CuMgAlSe3 in Cm
functional: HSE06
mass per unit volume: 4.179 g/cm³
average nearest-neighbor distance ⟨dNN⟩: 2.415 angstrom
a-axis lattice constant: 13.38 angstrom
cell parameter along the b axis: 4.018 angstrom
unit-cell parameter c: 5.756 angstrom
lattice parameter β (conventional cell): 115.4 °

Ce2IrGe in P21/m
functional: rVV10+SOC
magnetic moment per atom: 0.2 μB/atom

Cd2Hg2S3Se in Pm, -2.25% biaxial strain in the (010) plane
functional: HSE06
calculated lowest direct bandgap: 1.025 eV
strain-induced change in total energy: 7.655 meV/atom
avg. in-plane stress (+ = tension): -1.963 GPa

LaCo in P63/mmc, -1% biaxial strain in the (0001) plane
functional: LDA
remark: doubtful: the run may have ended in a false, metastable or unconverged electronic or spin state
magnetic moment per atom: 0.0 μB/atom

Al4B2N2As3P in P1, at 5 GPa
functional: r²SCAN
median optical transition energy: 5.469 eV

SrLi2Pd in Cmcm
functional: r²SCAN
cell volume per atom: 24 Å³ per atom

BaCa3Se4 in I4/mmm
functional: r²SCAN
cell volume per atom: 29 Å³ per atom

TaMoCr2C2 in Pm
functional: SevenNet-l3i5 (machine-learned potential)
E_f: -0.2 eV per atom

AgCN in R3m
functional: HSE06+D3
electron band mass: 0.66 mₑ

In2CuSb in Amm2
functional: PET-OMat-S (machine-learned potential)
E_f: 0.0 eV per atom

HfMnRhNi in F-43m
functional: GGA-PBEsol
cell volume per atom: 14 Å³ per atom

BaCeCo2O6 in P4/mmm, at 2 GPa
functional: HSE06
remark: doubtful
magnetic moment per atom: 0.0 μB/atom

Sc4RhNi2Zn in R-3m
functional: LDA
near-Fermi-level density of states (DOS, window half-width ≈ 0.2 eV): 0.663 states/eV per atom

PbFI, 2D sheet
functional: GLLB-SC
calculated lowest direct bandgap: 4.615 eV

SrRuAs in P4/nmm
functional: HSE06+D3(BJ)
elastic stiffness c33: 20.48 GPa
elastic stiffness c44: 32.73 GPa
Poisson's ratio from the Hill-averaged bulk and shear moduli: 0.145
longitudinal wave velocity of the polycrystalline aggregate: 3.738 km s⁻¹
transverse elastic wave velocity in the polycrystal: 2.409 km s⁻¹
Debye temperature derived from elastic moduli: 279.0 K

Ti4MoCu3 in P4/mmm
functional: MS1
magnetic moment per atom: 0.3 μB/atom